{"compound": "amorphous SiO₂ with 4.1 Si-CH₃ groups/nm²", "system": "C atom (in C4H8O; bonded to 2 H and 2 C; one of 2 alike) of reacted butanal (turned into C5H11O (with CH3 from the slab, on Si)), surface coverage 0.69 nm⁻²", "method": "PBEsol ΔSCF on r2SCAN+rVV10 geometries", "remark": "not checked against measurements; one small patch, and a learned potential made the glass; other products may be lower", "core-level C 1s binding-energy shift (relative to C bonded to 2 H and 2 C in gaseous butanal, a mean over 2 such atoms) [eV]": -1.64}
{"compound": "amorphous HfO₂ with 6.7 OH groups/nm²", "system": "C atom (in C9H17N2Zr; bonded to 3 H and N; C-N 1.47 Å) of the adsorbed product of the step O-H* + ZrCp(NMe2)3 → O-Zr(C5H5)(NMe2)2* + HNMe2, surface coverage 0.84 nm⁻²", "method": "HSE06 ΔSCF on r2SCAN+rVV10 geometries", "remark": "not checked against measurements; one small patch, and a learned potential made the glass; the product may have lower forms", "C 1s BE shift vs. C bonded to 3 H and N in ZrCp(NMe2)3(g) [eV]": -0.68}